Relaxed structures from a DFT study of Si on Hf's site near the interface of Hf0.5Zr0.5O2/SiO2 on Si(001)

They can include metastable forms and reference structures, such as a clean host or a free molecule. Learned potentials proposed many of the starting structures, and made any amorphous part.

A periodic cell (H4Hf16O130Si123Zr16), relaxed in r2SCAN:
289
Lattice="10.8885 0 0 0 10.8885 0 1.0861 -0.355 38.0228" pbc="T T T"
O 2.845 2.746 0.137
O 8.302 8.124 0.209
Si 4.028 3.868 0.279
Si 9.458 9.267 0.281
Si 1.596 1.732 0.413
Si 2.004 7.046 0.396
Si 4.093 9.393 0.41
Si 7.202 6.965 0.507
Si 7.508 1.803 0.588
Si 9.179 3.586 0.602
Si 2.829 0.063 1.613
Si 0.239 8.152 1.552
Si 8.487 0.03 1.728
Si 5.669 2.8 1.652
Si 3.036 5.471 1.734
Si 5.627 8.204 1.733
Si 0.102 2.774 1.842
Si 8.315 5.392 1.807
Si 4.265 1.399 2.975
Si 9.78 6.81 3.007
Si 1.525 9.55 2.997
Si 7.022 9.587 3.042
Si 1.552 4.172 3.067
Si 4.34 6.826 3.133
Si 9.782 1.317 3.196
Si 6.919 4.122 3.16
Si 5.622 0.049 4.38
Si 8.342 2.729 4.44
Si 2.92 2.76 4.374
Si 0.211 5.509 4.442
Si 2.906 8.214 4.385
Si 8.394 8.189 4.368
Si 0.255 -0.027 4.492
Si 5.642 5.492 4.536
Si 1.596 1.402 5.788
Si 6.969 1.391 5.779
Si 4.238 4.112 5.796
Si 9.721 4.12 5.774
Si 1.558 6.875 5.779
Si 7.048 6.867 5.806
Si 9.724 9.53 5.789
Si 4.274 9.573 5.761
Si 8.352 0.031 7.109
Si 5.623 2.763 7.131
Si 11.091 2.761 7.129
Si 2.9 5.507 7.131
Si 5.65 8.226 7.135
Si 2.94 0.051 7.157
Si 8.382 5.483 7.162
Si 11.081 8.194 7.157
Si 4.298 1.419 8.519
Si 9.698 1.403 8.473
Si 6.978 4.123 8.491
Si 1.544 4.158 8.485
Si 4.278 6.85 8.49
Si 9.728 6.851 8.532
Si 1.552 9.569 8.493
Si 7.014 9.586 8.498
Si 11.038 0.022 9.823
Si 2.938 2.832 9.828
Si 8.325 2.755 9.846
Si 5.682 0.069 9.859
Si 5.632 5.49 9.86
Si 11.08 5.49 9.878
Si 2.933 8.225 9.852
Si 8.35 8.22 9.875
Si 1.537 1.436 11.06
Si 9.65 4.148 11.186
Si 1.562 6.871 11.212
Si 6.968 6.864 11.225
Si 4.341 9.585 11.186
Si 7.003 1.41 11.282
Si 4.296 4.154 11.269
Si 9.682 9.587 11.262
Si 2.961 0.152 12.374
Si 11.023 2.717 12.409
Si 8.316 5.522 12.59
Si 2.941 5.567 12.597
Si 5.659 8.232 12.631
Si 11.086 8.227 12.572
Si 8.302 0.015 12.689
Si 5.658 2.785 12.658
Si 1.484 4.102 13.685
Si 1.654 9.679 13.701
Si 4.25 1.376 13.925
Si 9.744 1.401 13.909
Si 9.707 6.89 13.948
Si 6.982 4.179 14.043
Si 4.225 6.969 14.044
Si 6.972 9.545 14.155
Si 2.584 2.591 15.04
Si 0.529 0.261 15.097
Si 10.91 5.246 15.069
Si 8.697 3.031 15.207
Si 3.249 8.838 15.185
Si 5.061 10.463 15.232
Si 5.818 5.828 15.328
Si 8.207 7.925 15.48
O 1.539 1.453 15.599
O 9.82 4.146 15.682
O 7.037 6.826 15.751
H 0.816 5.876 16.145
O 3.02 3.489 16.329
O 11.1 10.262 16.443
H 5.328 -0.002 16.638
O 8.154 2.271 16.553
O 2.438 8.716 16.636
O 5.101 5.504 16.755
O 8.823 8.185 16.993
Si 1.198 9.417 17.434
Si 2.56 3.528 17.88
O 6.486 3.677 17.939
Si 7.864 2.838 18.042
O 1.059 4.163 18.029
O 9.953 6.002 17.998
Si 5.306 4.762 18.169
Si 9.738 7.593 18.207
O 11.19 8.293 18.158
O 2.524 2.008 18.378
O 9.243 3.563 18.514
O 3.813 4.27 18.624
Si 10.495 4.61 18.641
O 1.796 10.386 18.565
O 7.484 1.656 19.058
O 5.908 5.706 19.339
Si 1.961 0.882 19.362
O 9.066 7.856 19.686
O 11.4 1.431 19.918
O 10.753 4.828 20.215
O 6.646 10.324 20.201
Si 7.535 0.783 20.39
O 9.097 0.393 20.634
O 2.963 0.681 20.591
Si 6.386 5.379 20.86
O 7.85 4.735 21.099
Si 10.409 1.158 21.154
Si 9.357 8.083 21.275
O 5.312 4.291 21.468
O 6.416 6.874 21.545
Hf 6.198 9.031 21.579
O 10.545 9.05 21.59
O 7.046 1.585 21.729
O 3.561 6.093 21.747
Zr 9.75 4.581 21.844
O 10.007 2.501 22.041
O 2.748 3.464 22.07
O 9.463 6.688 22.142
O 8.066 8.669 22.144
Si 3.909 4.569 22.199
O 1.768 7.871 22.223
O 4.338 8.635 22.183
O 11.254 0.406 22.334
Hf 2.776 1.208 22.483
Si 3.248 7.462 22.528
O 6.13 10.488 23.033
O 11.307 4.923 23.204
Zr 0.814 9.318 23.207
Si 7.057 0.99 23.259
O 2.663 10.21 23.323
Zr 7.652 6.812 23.417
O 4.325 1.716 23.499
O 1.477 2.048 23.706
O 8.584 0.809 23.755
O 6.399 5.235 23.758
O 3.85 4.72 23.873
O 8.836 4.938 23.972
Hf 10.456 1.495 24.091
Hf 1.889 3.946 24.198
O 3.472 7.388 24.198
O 6.022 7.814 24.259
O 6.599 2.13 24.387
Zr 4.515 9.569 24.425
Zr 10.505 6.068 24.811
O 11.591 7.875 24.758
O 8.881 7.515 24.873
O 10.931 10.63 24.881
Zr 7.366 3.913 25.039
Hf 5.045 6.08 25.029
O 10.927 3.127 25.327
O 3.52 0.267 25.435
Zr 4.51 2.115 25.458
O 5.991 10.447 25.523
O 1.473 5.527 25.55
O 2.727 2.987 25.868
O 5.507 4.016 25.934
O 6.911 6.047 26.233
Hf 2.214 7.401 26.164
O 3.786 8.82 26.295
O 3.856 6.117 26.629
O 9.843 5.911 26.688
O 8.65 9.69 26.752
Hf 8.421 7.523 26.87
Hf 10.569 10.401 26.906
O 7.892 3.536 26.951
O 9.969 1.437 27.062
O 1.318 9.114 27.08
O 1.524 0.783 27.176
Hf 0.952 2.699 27.153
Zr 6.723 10.353 27.277
Zr 3.157 10.536 27.278
O 4.85 1.151 27.372
O 6.674 8.362 27.672
Zr 6.549 4.881 27.943
O 1.887 6.814 28.167
O 9.989 7.816 28.177
O 10.414 3.848 28.278
O 7.33 1.059 28.38
O 2.276 3.632 28.405
Hf 8.912 2.436 28.454
O 4.9 3.738 28.531
Zr 3.333 5.373 28.556
O 8.058 6.073 28.641
Hf 9.999 5.769 28.878
O 5.209 6.254 28.993
O 10.556 10.292 28.988
Zr 5.622 2.019 29.147
O 5.255 10.074 29.101
Zr 11.668 8.456 29.162
O 2.59 9.661 29.244
O 7.323 3.459 29.453
Hf 5.84 8.071 29.5
O 0.865 1.828 29.564
O 3.838 1.375 29.935
Hf 2.369 2.833 30.317
O 11.081 6.823 30.279
O 9.209 1.822 30.381
O 2.896 4.992 30.462
O 7.459 8.143 30.51
Hf 3.729 10.285 30.628
Zr 10.856 0.422 30.735
O 9.583 4.594 30.829
O 4.604 8.486 31.069
O 11.578 9.288 31.091
O 5.852 2.492 31.3
Zr 7.925 3.187 31.497
O 2.051 0.765 31.661
O 1.078 3.588 31.772
Si 10.603 4.411 32.059
Si 7.729 8.362 32.083
O 3.509 3.267 32.18
O 7.11 4.927 32.16
O 2.437 7.15 32.336
Hf 11.14 7.759 32.307
O 9.161 7.768 32.418
O 7.491 9.928 32.397
O 9.881 0.174 32.498
Si 4.873 2.532 32.602
Zr 2.538 5.101 32.57
O 7.728 1.677 32.775
O 11.252 5.707 32.761
O 3.242 9.763 32.782
O 6.513 7.565 32.909
O 4.343 1.024 32.964
Si 8.38 0.236 33.071
Si 2.809 0.41 33.074
O 4.761 5.888 33.065
Hf 4.082 7.883 33.089
O 9.758 3.515 33.158
Si 6.411 5.901 33.208
O 5.459 3.272 33.933
O 11.235 8.669 34.065
O 1.975 0.741 34.381
O 2.457 5.175 34.54
O 7.214 5.779 34.62
O 8.189 0.017 34.683
Si 9.985 3.38 34.817
O 3.425 7.586 34.94
O 11.514 2.827 35.147
O 3.489 2.525 35.405
O 8.792 2.458 35.36
O 9.655 4.86 35.371
O 9.284 7.42 35.366
Si 1.97 1.915 35.514
Si 5.111 2.793 35.469
Si 10.774 8.103 35.492
Si 8.512 6.012 35.581
Si 2.454 6.423 35.568
Si 7.788 1.216 35.687
O 6.182 1.563 35.661
O 11.838 6.945 35.878
O 5.428 3.826 36.694
O 10.819 9.214 36.707
O 1.882 1.236 36.983
O 2.895 5.861 37.028
O 7.89 5.958 37.081
O 8.145 0.765 37.185
H 5.817 9.605 37.214
H 10.747 3.652 37.293
O 4.086 7.907 37.967

A periodic cell (H4Hf16O130Si123Zr16, charge -1, net moment 1 μB), relaxed in r2SCAN:
289
Lattice="10.8885 0 0 0 10.8885 0 1.0861 -0.355 38.0228" pbc="T T T"
O 2.848 2.74 0.159
O 8.312 8.107 0.205
Si 4.03 3.862 0.308
Si 9.452 9.268 0.295
Si 2.01 7.067 0.419
Si 1.595 1.735 0.453
Si 7.191 6.97 0.511
Si 4.109 9.404 0.462
Si 7.503 1.79 0.605
Si 9.174 3.571 0.638
Si 0.236 8.153 1.574
Si 2.827 0.062 1.655
Si 5.667 2.785 1.679
Si 8.481 0.017 1.752
Si 8.299 5.386 1.817
Si 3.029 5.468 1.751
Si 5.635 8.196 1.773
Si 0.099 2.765 1.884
Si 4.267 1.39 3.015
Si 9.775 6.797 3.026
Si 1.524 9.538 3.032
Si 1.556 4.164 3.101
Si 7.031 9.573 3.084
Si 9.781 1.297 3.229
Si 6.919 4.109 3.188
Si 4.34 6.809 3.162
Si 5.624 0.032 4.415
Si 2.922 2.748 4.41
Si 2.906 8.195 4.412
Si 8.401 8.168 4.402
Si 8.341 2.71 4.465
Si 0.207 5.495 4.469
Si 0.254 10.841 4.526
Si 5.64 5.472 4.564
Si 1.601 1.379 5.822
Si 6.975 1.369 5.814
Si 4.244 4.089 5.835
Si 9.724 4.095 5.804
Si 7.052 6.841 5.837
Si 1.562 6.853 5.811
Si 4.276 9.547 5.794
Si 9.732 9.502 5.827
Si 8.358 0.002 7.138
Si 2.943 0.022 7.187
Si 0.205 2.734 7.158
Si 5.627 2.735 7.164
Si 2.903 5.481 7.16
Si 8.385 5.454 7.19
Si 5.653 8.196 7.163
Si 11.089 8.165 7.19
Si 9.705 1.37 8.507
Si 1.552 4.125 8.516
Si 6.988 4.088 8.526
Si 4.287 6.817 8.523
Si 1.561 9.536 8.53
Si 7.023 9.55 8.528
Si 4.303 1.385 8.552
Si 9.736 6.815 8.563
Si 5.692 0.033 9.882
Si 11.044 -0.013 9.854
Si 8.334 2.716 9.878
Si 2.94 2.793 9.857
Si 5.639 5.449 9.889
Si 11.086 5.449 9.904
Si 2.944 8.188 9.88
Si 8.358 8.179 9.901
Si 1.539 1.399 11.1
Si 9.668 4.098 11.222
Si 1.573 6.825 11.236
Si 4.357 9.545 11.212
Si 7.012 1.368 11.315
Si 4.308 4.102 11.301
Si 6.989 6.809 11.254
Si 9.688 9.547 11.292
Si 2.977 0.114 12.393
Si 11.028 2.669 12.461
Si 2.945 5.506 12.617
Si 8.334 5.457 12.623
Si 5.678 8.185 12.638
Si 11.095 8.18 12.59
Si 8.312 -0.027 12.723
Si 5.667 2.733 12.698
Si 1.501 4.045 13.741
Si 1.671 9.633 13.707
Si 4.254 1.325 13.97
Si 9.746 1.351 13.971
Si 9.731 6.827 13.972
Si 4.251 6.907 14.035
Si 7.012 4.105 14.093
Si 6.984 9.488 14.176
Si 0.549 0.201 15.119
Si 2.593 2.534 15.109
Si 10.922 5.187 15.119
Si 3.254 8.747 15.17
Si 8.712 2.963 15.317
Si 5.845 5.776 15.325
Si 5.058 10.387 15.252
Si 8.231 7.865 15.486
O 1.546 1.39 15.66
O 9.834 4.096 15.753
O 7.052 6.778 15.778
H 0.828 5.806 16.204
O 3.014 3.409 16.42
O 11.121 10.177 16.452
O 2.406 8.54 16.595
H 5.324 -0.091 16.663
O 8.211 2.236 16.71
O 5.117 5.44 16.747
O 8.87 8.112 16.996
Si 1.24 9.329 17.416
Si 2.639 3.452 17.993
O 6.576 3.72 18.02
O 10.041 5.973 18.083
Si 7.927 2.849 18.188
O 1.135 4.074 18.21
Si 5.354 4.768 18.185
Si 9.765 7.562 18.239
O 11.202 8.299 18.243
O 1.985 10.312 18.444
O 2.746 1.943 18.532
O 9.328 3.545 18.646
O 3.885 4.261 18.675
Si 10.575 4.599 18.776
O 7.489 1.768 19.305
O 5.92 5.778 19.324
Si 2.11 0.731 19.364
O 9.01 7.854 19.678
O 0.624 1.289 19.798
O 6.638 10.336 20.21
O 10.792 4.898 20.347
O 9.201 0.311 20.544
Si 7.626 0.709 20.496
O 2.954 0.367 20.679
Si 6.427 5.437 20.83
Si 10.508 1.119 21.031
O 7.89 4.797 21.053
Si 9.253 8.134 21.262
O 5.428 4.349 21.494
O 6.395 6.92 21.528
Hf 6.047 9.016 21.52
O 10.44 9.116 21.562
O 3.261 2.991 21.716
O 10.061 2.486 21.813
O 3.341 5.814 21.808
Zr 9.713 4.569 21.92
O 7.315 1.281 21.999
O 4.196 8.424 22.059
O 7.944 8.761 22.113
Si 3.97 4.341 22.165
O 9.381 6.774 22.168
O 1.639 7.774 22.187
O 11.374 0.453 22.276
Hf 2.646 1.197 22.472
Si 3.099 7.268 22.474
O 5.736 10.467 22.989
Zr 0.715 9.282 23.163
O 11.213 4.966 23.327
O 1.397 2.446 23.405
Zr 7.583 6.912 23.431
O 2.557 10.059 23.413
Si 6.79 0.832 23.473
O 6.346 5.308 23.768
O 3.81 4.384 23.856
Hf 10.492 1.745 24.004
O 8.745 5.185 23.955
O 3.795 1.197 24.079
O 8.734 2.572 24.087
O 3.369 7.223 24.142
O 6.182 2.179 24.22
O 5.866 7.924 24.255
Zr 4.323 9.455 24.271
Hf 1.786 4.095 24.482
O 7.678 0.108 24.612
O 11.493 7.934 24.708
O 10.789 -0.101 24.756
Zr 10.348 6.218 24.832
Zr 7.435 3.828 24.86
O 8.727 7.618 24.93
Hf 5.018 6.082 25.069
Zr 4.453 2.369 25.53
O 11.098 3.052 25.475
O 1.269 5.621 25.684
O 5.192 10.63 25.814
O 5.508 4.104 25.943
O 2.67 3.132 26.035
O 3.435 8.986 26.104
Hf 2.088 7.408 26.201
O 6.708 6.29 26.337
Zr 7.097 10.556 26.541
O 3.738 6.144 26.603
O 9.757 6.016 26.725
O 8.89 9.59 26.663
O 7.884 3.665 26.841
Hf 10.702 10.447 26.774
O 1.75 0.683 26.996
Hf 8.346 7.558 26.975
O 0.989 8.891 27.071
O 10.055 1.431 27.17
Hf 1.01 2.618 27.343
O 4.436 1.534 27.386
Zr 3.476 10.584 27.391
O 6.66 8.767 27.539
O 7.163 1.124 27.932
Zr 6.477 4.908 27.9
O 1.883 6.871 28.23
Hf 8.823 2.485 28.309
O 10.34 3.855 28.294
O 9.788 7.768 28.433
O 2.204 3.781 28.505
Zr 3.355 5.497 28.641
O 4.842 3.864 28.66
O 7.962 6.043 28.686
O 5.175 6.516 28.899
O 10.549 10.305 28.943
Hf 9.907 5.76 28.98
O 2.513 9.689 29.03
O 4.947 10.327 29.042
Zr 5.531 2.014 29.114
Zr 11.575 8.441 29.137
Hf 5.754 8.373 29.332
O 7.25 3.401 29.393
O 0.956 1.817 29.469
O 3.757 1.441 30.031
O 9.171 1.821 30.237
O 11.098 6.796 30.331
Hf 2.37 2.934 30.36
O 7.347 8.353 30.39
O 2.955 5.083 30.537
Zr 10.804 0.463 30.629
Hf 3.431 10.327 30.612
O 9.523 4.625 30.878
O 4.524 8.652 30.997
O 11.733 9.338 31.047
O 5.801 2.505 31.302
Zr 7.867 3.194 31.425
O 1.965 0.84 31.709
O 1.034 3.683 31.745
Si 7.679 8.443 31.965
Si 10.561 4.48 32.108
O 7.064 4.917 32.137
O 3.471 3.322 32.227
O 9.14 7.874 32.231
O 2.418 7.212 32.34
Hf 11.133 7.825 32.277
O 9.837 0.134 32.386
O 7.418 9.973 32.412
Si 4.835 2.563 32.619
Zr 2.516 5.17 32.601
O 7.759 1.713 32.724
O 11.205 5.782 32.812
O 6.502 7.585 32.782
O 3.156 9.814 32.809
Si 8.369 0.256 33.035
O 4.282 1.077 33.022
Hf 4.076 7.958 33.041
Si 2.752 0.465 33.112
O 4.74 5.949 33.053
O 9.771 3.55 33.203
Si 6.392 5.94 33.159
O 5.445 3.297 33.947
O 11.168 8.728 34.042
O 1.924 0.786 34.425
O 2.467 5.233 34.562
O 7.21 5.854 34.57
O 8.224 0.073 34.656
Si 9.981 3.428 34.858
O 3.446 7.651 34.908
O 11.512 2.886 35.199
O 9.269 7.46 35.349
O 3.483 2.55 35.437
O 8.787 2.498 35.388
O 9.628 4.905 35.403
Si 5.109 2.806 35.484
Si 10.754 8.154 35.483
Si 1.958 1.955 35.561
Si 8.483 6.061 35.574
Si 2.473 6.502 35.566
Si 7.798 1.24 35.691
O 6.189 1.576 35.652
O 11.851 7.021 35.844
O 5.435 3.822 36.719
O 10.795 9.241 36.718
O 1.874 1.26 37.022
O 2.896 5.93 37.024
O 7.844 6.012 37.067
O 8.15 0.769 37.184
H 10.743 3.636 37.329
H 5.842 9.621 37.273
O 4.106 7.922 38.002

A periodic cell (H4Hf16O130Si123Zr16, charge -1, net moment 1 μB), relaxed in r2SCAN:
289
Lattice="10.8885 0 0 0 10.8885 0 1.0861 -0.355 38.0228" pbc="T T T"
O 2.83 2.75 0.173
Si 4.007 3.878 0.301
O 8.288 8.126 0.252
Si 9.44 9.273 0.307
Si 1.573 1.742 0.434
Si 1.983 7.049 0.399
Si 4.081 9.394 0.431
Si 7.181 6.971 0.532
Si 7.488 1.806 0.59
Si 9.161 3.589 0.621
Si 2.81 0.065 1.627
Si 0.224 8.152 1.568
Si 8.464 0.035 1.743
Si 5.652 2.8 1.665
Si 8.294 5.391 1.827
Si 3.01 5.476 1.75
Si 5.609 8.206 1.762
Si 0.081 2.776 1.869
Si 4.25 1.396 2.988
Si 9.766 6.806 3.023
Si 1.511 9.546 3.012
Si 1.536 4.171 3.09
Si 7.008 9.588 3.065
Si 9.762 1.314 3.215
Si 6.903 4.116 3.178
Si 4.32 6.822 3.152
Si 5.605 0.046 4.398
Si 2.906 2.753 4.39
Si 2.889 8.209 4.403
Si 8.38 8.183 4.385
Si 0.238 -0.035 4.505
Si 8.325 2.723 4.458
Si 0.194 5.505 4.462
Si 5.624 5.484 4.551
Si 1.582 1.389 5.802
Si 6.956 1.382 5.796
Si 4.227 4.1 5.814
Si 9.707 4.11 5.792
Si 1.545 6.868 5.798
Si 7.034 6.855 5.82
Si 9.713 9.519 5.806
Si 4.259 9.564 5.778
Si 8.341 0.019 7.121
Si 11.077 2.747 7.142
Si 2.888 5.495 7.144
Si 5.636 8.211 7.148
Si 2.925 0.037 7.173
Si 5.612 2.751 7.15
Si 8.367 5.47 7.178
Si 11.069 8.183 7.175
Si 4.286 1.402 8.533
Si 9.688 1.386 8.488
Si 1.535 4.141 8.494
Si 6.97 4.106 8.512
Si 4.268 6.832 8.505
Si 9.717 6.834 8.546
Si 1.543 9.551 8.515
Si 7.005 9.57 8.506
Si 11.028 0.007 9.839
Si 2.928 2.816 9.838
Si 5.671 0.046 9.866
Si 8.319 2.734 9.866
Si 5.621 5.47 9.876
Si 11.073 5.468 9.885
Si 2.924 8.2 9.871
Si 8.338 8.203 9.883
Si 1.532 1.419 11.074
Si 9.657 4.123 11.2
Si 1.556 6.835 11.229
Si 6.962 6.844 11.233
Si 4.339 9.557 11.199
Si 6.987 1.384 11.292
Si 4.284 4.129 11.284
Si 9.671 9.565 11.27
Si 2.96 0.13 12.376
Si 11.034 2.701 12.436
Si 2.931 5.529 12.626
Si 8.317 5.499 12.587
Si 5.651 8.2 12.648
Si 11.076 8.197 12.572
Si 8.288 -0.011 12.695
Si 5.64 2.754 12.67
Si 1.652 9.648 13.683
Si 1.497 4.061 13.75
Si 4.234 1.343 13.948
Si 9.731 1.381 13.904
Si 6.981 4.154 14.026
Si 9.703 6.861 13.953
Si 4.221 6.931 14.066
Si 6.966 9.513 14.165
Si 0.496 0.205 15.074
Si 2.569 2.518 15.117
Si 10.905 5.226 15.093
Si 8.686 3.013 15.203
Si 3.235 8.807 15.184
Si 5.053 10.426 15.242
Si 5.819 5.771 15.338
Si 8.198 7.887 15.483
O 1.508 1.373 15.627
O 9.805 4.128 15.679
O 7.02 6.794 15.749
H 0.798 5.863 16.174
O 11.026 10.155 16.368
O 8.121 2.259 16.531
O 3.019 3.318 16.452
H 5.316 -0.041 16.647
O 2.409 8.686 16.619
O 5.142 5.371 16.756
O 8.818 8.138 16.984
Si 1.151 9.384 17.399
Si 2.547 3.453 18.003
O 6.436 3.522 18.038
O 9.95 5.962 18.009
Si 7.861 2.753 18.056
O 1.037 4.092 18.052
O 11.181 8.251 18.146
Si 5.312 4.678 18.207
Si 9.728 7.552 18.211
O 9.212 3.536 18.505
O 1.72 10.436 18.451
O 2.55 1.998 18.665
O 3.797 4.273 18.665
Si 10.475 4.565 18.67
O 7.605 1.479 18.987
O 5.954 5.654 19.321
Si 1.812 0.805 19.454
O 9.04 7.859 19.661
O 11.228 1.391 19.876
O 10.738 4.797 20.232
O 6.616 10.264 20.216
Si 7.547 0.695 20.383
O 9.068 0.298 20.759
O 2.548 0.368 20.782
Si 6.393 5.369 20.871
O 7.851 4.725 21.14
Si 10.361 1.137 21.209
Si 9.341 8.117 21.248
O 5.285 4.318 21.468
O 6.412 6.876 21.505
O 10.553 9.068 21.527
O 7.093 1.617 21.641
Hf 6.143 8.981 21.611
O 3.518 6.086 21.832
Zr 9.76 4.592 21.897
O 4.556 1.659 22.036
O 9.996 2.512 22.048
O 9.466 6.716 22.099
O 4.23 8.626 22.142
O 8.056 8.693 22.13
O 2.692 3.501 22.197
Si 3.899 4.56 22.249
O 11.179 0.442 22.435
O 1.648 7.781 22.366
Hf 2.775 1.089 22.624
Si 3.166 7.461 22.587
Si 5.935 1.33 22.74
O 5.932 10.545 22.933
O 11.314 4.95 23.24
Zr 0.683 9.312 23.258
Zr 7.698 6.821 23.404
O 2.512 10.082 23.461
O 6.463 5.25 23.743
O 1.555 2.072 23.853
O 3.922 4.679 23.933
O 8.88 5.023 23.967
O 6.078 2.269 24.088
O 6.019 7.867 24.104
Hf 10.463 1.669 24.154
Hf 1.905 4.008 24.247
O 3.486 7.417 24.247
Zr 4.516 9.604 24.343
O 8.618 2.173 24.444
O 3.944 0.81 24.485
O 10.685 -0.194 24.873
Zr 7.491 3.713 24.869
Zr 10.519 6.091 24.876
O 8.889 7.541 24.888
O 11.534 7.96 24.881
Hf 5.118 6.105 25.009
O 11.057 3.288 25.427
O 5.988 10.321 25.52
O 1.537 5.65 25.554
Zr 4.517 2.315 25.683
O 5.611 4.082 25.93
O 2.759 3.146 25.986
Hf 2.239 7.495 26.174
O 3.638 9.137 26.199
O 6.856 6.221 26.262
O 3.932 6.26 26.648
O 9.87 5.944 26.737
O 8.649 9.702 26.782
O 7.893 3.561 26.906
Hf 8.424 7.543 26.893
Hf 10.544 10.424 26.896
O 1.663 0.839 27.043
O 10.046 1.472 27.121
Hf 0.959 2.736 27.223
O 1.294 9.171 27.183
O 4.751 1.12 27.298
Zr 6.678 10.33 27.264
Zr 3.123 10.51 27.592
O 6.72 8.374 27.747
Zr 6.535 4.882 27.829
O 1.968 6.928 28.208
O 9.972 7.831 28.25
O 7.242 1.087 28.345
O 10.354 3.872 28.334
Hf 8.86 2.465 28.405
O 4.858 3.731 28.422
O 2.19 3.772 28.465
Zr 3.355 5.442 28.555
O 8.041 6.057 28.622
O 5.03 9.958 28.845
Hf 9.961 5.791 28.922
O 5.223 6.244 29.044
O 10.526 10.345 28.994
Zr 5.586 2.031 29.193
Zr 11.641 8.498 29.213
O 7.266 3.474 29.438
O 2.525 9.783 29.384
O 0.864 1.861 29.519
Hf 5.777 8.078 29.497
O 3.7 1.456 29.805
Hf 2.324 2.906 30.319
O 11.092 6.834 30.326
O 9.176 1.883 30.357
O 2.965 5.045 30.494
O 7.402 8.173 30.52
Zr 10.819 0.485 30.718
Hf 3.834 10.445 30.753
O 9.506 4.665 30.878
O 4.622 8.592 31.117
O 11.453 9.34 31.127
O 5.751 2.653 31.295
Zr 7.865 3.252 31.457
O 1.987 0.839 31.693
O 1.012 3.686 31.732
Si 10.54 4.477 32.093
Si 7.683 8.406 32.084
O 7.087 4.979 32.202
O 3.402 3.297 32.251
O 2.393 7.215 32.344
Hf 11.08 7.805 32.325
O 9.106 7.793 32.439
O 7.474 9.975 32.392
O 9.845 0.28 32.503
Si 4.801 2.601 32.607
Zr 2.48 5.168 32.551
O 7.647 1.733 32.734
O 11.197 5.756 32.821
O 4.293 1.055 32.888
O 6.479 7.623 32.944
O 3.19 9.817 32.853
Si 8.336 0.309 33.044
Si 2.738 0.463 33.092
O 4.726 5.943 33.08
Hf 4.043 7.941 33.09
O 9.736 3.548 33.191
Si 6.373 5.961 33.228
O 5.402 3.297 33.956
O 11.188 8.714 34.094
O 1.938 0.796 34.418
O 2.433 5.211 34.538
O 8.144 0.085 34.663
O 7.166 5.83 34.655
Si 9.949 3.424 34.839
O 3.398 7.628 34.96
O 11.474 2.874 35.198
O 8.751 2.507 35.392
O 9.615 4.899 35.406
O 9.25 7.456 35.411
Si 1.93 1.964 35.548
O 3.453 2.561 35.453
Si 5.073 2.828 35.491
Si 10.746 8.13 35.513
Si 8.47 6.049 35.603
Si 2.432 6.455 35.564
Si 7.753 1.257 35.691
O 6.145 1.602 35.694
O 11.815 6.975 35.898
O 5.396 3.855 36.723
O 10.793 9.232 36.742
O 1.846 1.269 37.016
O 2.868 5.88 37.03
O 7.853 5.981 37.11
O 8.121 0.779 37.185
H 5.814 9.604 37.24
H 10.739 3.671 37.323
O 4.079 7.906 37.993
